DFT results

PET-OMat-S (machine-learned potential) predicts that the Sb_P^{0} defect (site 2 of 2) in Ga7P2As2Sb3 (space group Cm) (28-atom supercell, elemental reference states) has an E_f of 0.52 eV.
r²SCAN predicts that the Vac_Pd^{0} defect (site 4 of 4) in Zr2Pd9Cu (space group P4/mmm) (24-atom supercell, elemental reference states) has an E_f of 1.71 eV.
LDA gives a neutral Ca vacancy in Ca2BiO4 (space group Fd-3m) (56-atom cell, from the pure elements) (remark: doubtful: it includes the strain energy of another functional's geometry) an E_f of 7.25 eV.
r²SCAN predicts that the Vac_I^{0} defect in TlMnSbI6 (space group P312) (27-atom supercell, elemental reference states) has an E_f of 2.00 eV.
r²SCAN+D3(BJ)-ATM predicts that a neutral As-on-P antisite (site 3 of 4) in InGa5P4As2 (space group Cm) (36-atom cell, from the pure elements) (remark: doubtful: it includes the strain energy of another functional's geometry) has an E_f of 0.10 eV.
HSE06 predicts that the Sb_Co^{0} defect (8-fold site) in Nb4Co5Sb5 (space group I-4) (28-atom supercell, elemental reference states) (remark: doubtful: it includes the strain energy of another functional's geometry) has an E_f of 6.08 eV.
r²SCAN gives the P_Ga^{0} defect (site 3 of 3) in Ga3Al5N7P (space group P3m1) (48-atom supercell, elemental reference states) an E_f of 3.61 eV.
MACE-MPA-0 (machine-learned potential) gives the Ge_Sn^{0} defect (site 1 of 6) in Sn3Ge4 (space group Cm) (Sn-rich limit, 42-atom supercell) an E_f of -0.14 eV.
MACE-MPA-0 (machine-learned potential) gives a neutral Zr vacancy (14-fold site) in Zr3Pd5 (space group P4/mmm) (32-atom cell, Zr-rich) an E_f of 2.72 eV.
PET-OMat-S (machine-learned potential) gives the Vac_Rb^{0} defect (8-fold site) in Rb4MnBr6 (space group R-3c) (44-atom supercell, elemental reference states) an E_f of 3.04 eV.
r²SCAN predicts that the Co_Zn^{0} defect (site 2 of 4) in MgCoZn12 (space group C2/m) (28-atom supercell, elemental reference states) has an E_f of 0.03 eV.
WC gives the Vac_Ti^{0} defect (site 2 of 2) in WTi3O8 (space group P2/m) (24-atom supercell, elemental reference states) (remark: doubtful: it includes the strain energy of another functional's geometry) an E_f of 6.27 eV.